First-principles data

According to LDA, CdAu5Ag2 [Immm] has a D(E) averaged from about 0.4 eV below to about 0.4 eV above EF of 0.295 states/eV per atom.
According to mBEEF, tetragonal GeP has a D(E) averaged from about 0.4 eV below to about 0.4 eV above EF of 0.198 states/eV per atom.
According to rVV10, Sn4SeS5 [Pm] has a D(E) averaged from about 0.4 eV below to about 0.4 eV above EF of 0.431 states/eV per atom, a highest Gamma-point phonon wavenumber of the calculated cell of 258.4 cm-1 and a ΔH_mix relative to Sn₂Se₃ (R3̄m) and Sn₂S₃ (R3̄m) of -1.218 meV atom⁻¹.
According to HSE06, MnAlIn [Imma] (remark: not the ground state) has a D(E) averaged from about 0.4 eV below to about 0.4 eV above EF of 0.386 states/eV per atom, a spin polarization P close to the Fermi level of -11.69 %, a VRH shear modulus G of 34.94 GPa, an aggregate Young's modulus Y (VRH) of 85.42 GPa, a highest Gamma-point phonon wavenumber of the calculated cell of 283.5 cm-1 and a largest on-site spin moment of 3.954 μB.